Si(CH$_{3}$)$_{3}$-OSiH$_{3}$ + H2O reaction (aqueous, HF-assisted, Si-O cleavage, low-k OSG cluster model), 1 M etchant, +3 explicit H2O, direct reaction, no adduct formed
functional: ωB97M-V/C-PCM//B3LYP-D4
remark: this method missed its lab check; the change with temperature is unreliable
log₁₀(k$_{TST}$/s⁻¹) per bond (80 °C, [etchant] = 1 M): -6.3

AlP (F-43m), twin lamella three spacings thick on (111), for the two interfaces together
functional: DFT (r2SCAN)
dilatation normal to the fault plane: 0.017 Å
potential energy offset for electrons across the fault, cation-face side minus anion-face side: 0.067 eV

reaction Sc(Me-amd)Cp2* → Sc(cyclo[CCHCHCHCH])(Me-amd)(Cp)* + H* on Al/Sc-terminated Al3Sc(111), Me-amd: N,N'-dimethylacetamidinate
functional: RPBE//rev-vdW-DF2
remark: this method puts whole depositions too far uphill
ΔE$_{r}$ (each adsorbed species calculated separately): -0.13 eV

gaseous FeF, name: iron monofluoride
functional: binary-encounter-Bethe (BEB) theory on Hartree-Fock orbitals with an ωB97M-V threshold
remark: not checked against measurements; Hartree-Fock's electronic state may differ from DFT's; a ground state's spin is unsure
total EI cross section (10 eV): 0.294 Å²
total EI cross section (12 eV): 0.590 Å²
total EI cross section (15 eV): 0.951 Å²
total EI cross section (20 eV): 1.75 Å²
total EI cross section (30 eV): 2.94 Å²
total EI cross section (50 eV): 3.95 Å²

bare W(110) surface, reaction Hf(MeCp)2Me(OMe) → C14H19HfO* + H* (by C-H scission; Hf(MeCp)2Me(OMe) = methoxo(methyl)bis(methylcyclopentadienyl)hafnium), cell footprint 1.13 nm²
functional: optB88-vdW//r2SCAN+rVV10
remark: r2SCAN+rVV10 missed its lab check on barriers; crowded by its periodic images; the adsorbed molecule has a nearly broken bond
activation energy E$_{a}$ referenced to the adsorbed state: 0.20 eV

unsupported 8-cation-layer (101) slab cleaved from ferroelectric o-HfO$_{2}$ (Pca21), c-axis polarization, substitution of 2 F for one O on both sides of the slab (1 per side, cell area 36 Å²)
functional: r2SCAN+rVV10
remark: not checked against measurements
parent-crystal ΔE vs. bulk monoclinic (P21/c): 44.8 meV per cation

tantalum (110) surface with a quarter of its top-layer atoms replaced by silicon
functional: r2SCAN+rVV10
remark: the added element's arrangement is assumed
workfunction: 4.42 eV

near-interface N vacancy in Si$_{3}$N$_{4}$/Si(111), within a-Si$_{3}$N$_{4}$, 4.2 Å beyond interface 2, first shell of 3 Si
functional: hybrid DFT (HSE06)
remark: one site in one model; one charge is only metastable; includes a wider rearrangement of the stack; not converged with the cell's size; this method missed its lab check
vertical charge transition level above the Si VBM (charge -1 → 0): 0.43 eV
relaxation energy after the vertical transition from charge -1 to 0: 1.24 eV
configuration coordinate displacement ΔQ for the 0/-1 transition: 2.7 amu^½ Å